Calculated properties

With r²SCAN+rVV10, we obtain for the reaction Al(acnac)2* + F* + Hacnac(g) → Al(acnac)3* + HF(g) (acnac = 4-iminopent-2-en-2-olate) at a top Al atom (originally bonded to 3 O and 3 F) on fluorine-passivated α-Al2O3(0001) with 15.3 fluorine atoms per nm² (1.37 nm² surface cell) (remark: not checked against measurements; a state may be metastable; crowded by its periodic images) a ligand uptake energy (negative = exothermic) of 0.92 eV.

Calculations on a nearest-neighbor Sc_{Al}–Ti_{Al} pair in AlN (charge -1, spin 1, about Cs symmetry, nucleus: Al with 4 N at 1.84 to 1.90 Å, 3.18 Å from the atom with the most spin, mean of 2 alike) with r²SCAN on HSE06 geometries (remark: the isotropic part lacks core polarization) yield a ²⁷Al Fermi contact coupling A_iso of 11.9 MHz and a ²⁷Al anisotropic hyperfine constant b (A∥ = a + 2b) of 0.78 MHz.

Calculations on a Cl atom (bonded to B; accepting an H bond from O; one of 2 alike) of intact adsorbed BCl3 on hydroxylated m-HfO2(001) at a bridging OH coverage of 7.6 nm⁻² (areal coverage of 0.95 per square nanometer) with r²SCAN ΔSCF on r²SCAN+rVV10 geometries (remark: its lab check passed, but had no case like this) yield a Cl 2p3/2 core-level binding energy (CLBE, from the surface's pre-adsorption vacuum level, aligned to one measured peak) of 204.29 eV.

With r²SCAN on HSE06 geometries, we obtain for B on N's site next to Mg on B's site in h-BN (P63/mmc) (at the measured lattice, charge +2, spin 1/2, about Cs symmetry, nucleus: B with 2 N at 1.42 to 1.48 Å, 2.9 Å from the atom with the most spin, mean of 2 alike) a boron-11 quadrupole coupling constant (QCC) of 3.05 MHz and a local spin population from Voronoi analysis of 0.076 electrons.

With HSE, we obtain for a vacant Ge site near the interface between a SiO2 layer and the underlying Si0.75Ge0.25(110) held at the in-plane lattice constant of Si (2.8 Å into the Si0.75Ge0.25 from interface 1, at a site bonded to 4 Si, Fermi level at the VBM of Si0.75Ge0.25, against Ge) (remark: one site in one model; includes a wider rearrangement of the stack; not converged with the cell's size; not checked against measurements) a ΔHf (q = 0) of 3.84 eV.

With HSE06-D3(BJ)//r²SCAN+rVV10, we obtain for the reaction H2(g) + C2H5* → H* + C2H6(g) (exchange with a surface group; the molecule's H atom bonds to the surface group's C atom, and the rest of the molecule stays on the surface) at a surface In atom on InN(0001) surface with spectator H adatoms away from the reaction site (θ(H) = 3/4, H adsorbed on a neighbouring In atom, in-plane cell area 1.30 nm²) (remark: not checked against measurements) an adsorption energy prior to reaction, negative for binding of -0.20 eV, a net reaction energy including product desorption, from separated reactants to separated products of -0.16 eV, a ΔE_rxn from the separated reactants to the adsorbed products, prior to desorption of -0.65 eV and a desorption energy of the volatile product of 0.49 eV.

With CCSD(T)//ωB97X-D3(BJ), we obtain for gaseous GaMe(NHtBu) (name: (tert-butylamido)(methyl)gallium) (remark: not checked against measurements) a vertical ionization potential of 7.18 eV, an adiabatic ionisation energy of 5.89 eV, a vertical electron affinity of 0.82 eV, an adiabatic electron affinity of 1.29 eV and an anion VDE of 1.63 eV.

Calculations on Ir_{Al} in ordered In0.5Al0.5P (P-4m2) with r²SCAN with HSE06 band edges (remark: spin-orbit coupling matters here, and is left out; less sure for a partly filled d or f shell; a charge may not be stable) yield a (−/2−) defect level above the top of the valence band of 2.06 eV and a (−/2−) defect level below the bottom of the conduction band of 0.21 eV.

Calculations on Li_{Bi} in tellurobismuthite (Bi2Te3) with r²SCAN+rVV10 with HSE06 band edges (remark: a further charge may be stable; this method missed its lab check) yield a most positive stable charge of 0.00 e and a minimum stable charge state of -2 e.

Calculations on a nearest-neighbor Fe_{Ga}–In_{Ga} pair in GaN (charge +1, spin 2, about Cs symmetry, nucleus: Ga with 4 N at 1.93 to 1.96 Å, 3.22 Å from the atom with the most spin, mean of 2 alike) with PBEsol on HSE06 geometries yield a ⁶⁹Ga quadrupolar coupling constant CQ of 9.35 MHz and a local spin population from Voronoi analysis of 0.016 electrons.

Calculations on the reaction SiH3N(CH3)2* → N(CH3)2* + SiH3* on Si-terminated Mo3Si(110) precovered with 3.7 PF3 per nm² (1.35 nm² cell) with optB88-vdW//rev-vdW-DF2 (remark: the same calculation in rev-vdW-DF2 missed its lab check on clean surfaces' barriers) yield a TS energy vs. gas-phase reactant of -0.03 eV and a change in transition-state energy from the clean surface, with both energies relative to the gas of 0.54 eV.

Calculations on water-induced Si–O bond scission in aqueous Si(OH)3-OSi(OSiH3)3 (a molecular model of SiO2) (in neat water with 3 additional explicit waters, associative route) with PBE0-D3(BJ)/SMD//B3LYP-D4 (remark: this method missed its lab check) yield a free energy of activation ΔG_act (25 °C, max. rise from reactants or any prior minimum) of 78.3 kJ mol⁻¹ and a common logarithm of the transition-state theory (TST) rate per bond per second in pure water at 25 °C of -0.9.

With CCSD(T)//ωB97X-D3(BJ), we obtain for gaseous [AlI3]2 (name: aluminium triiodide dimer) a vertical ionization potential of 9.23 eV.

With PBE0-D3(BJ) on r²SCAN+rVV10 geometries, we obtain for the reaction Ge-O + HBr → Ge-Br + H-O of one molecule with one Ge-O bond in non-crystalline GeO2 (one bond chosen as representative, 1.75 Å long, coordination 4 O at the attacked Ge and 2 Ge at the leaving O, angle at that O 135°) (remark: a learned potential made the glass) a calculated supercell bandgap at the Γ point prior to insertion of the molecule of 5.89 eV and a calculated supercell band gap at Γ with the unreacted molecule nearby of 4.87 eV.

Calculations on the gas-phase dissociation S(OiPr)2 → S(OiPr) + OiPr with ωB97M-V//ωB97X-D3(BJ) (remark: not checked against measurements) yield a bond dissociation energy at 0 K of 2.78 eV.

With rev-vdW-DF2, we obtain for subsurface silicon occupying an interstitial position in Rh(110) (Si: 1.6 at./nm², strongest-binding site 2.15–4.3 Å deep) (remark: this method missed its lab check on pure metals; metastable, as a structure with a displaced host atom lies over 1 eV lower) an absorption energy (Si taken from solid Si, negative if exothermic) of 1.92 eV and an energy relative to the adsorbed state Si* of 3.88 eV.